DFT results

gas-phase dissociative ionization e⁻ + YH(OMe)2 → Y(OMe)2 + H⁺ + 2 e⁻ by B2GP-PLYP-D3(BJ)//ωB97X-D3(BJ) (remark: not checked against measurements) -> thermochemical threshold energy at 0 K 16.38 eV
gas-phase dissociative electron attachment e⁻ + MoCp2(NH2)2 → MoCp(NH2)2⁻ + Cp by B2GP-PLYP-D3(BJ)//ωB97X-D3(BJ) (remark: not checked against measurements; a ground state's spin is unsure) -> thermochemical threshold energy at 0 K 2.31 eV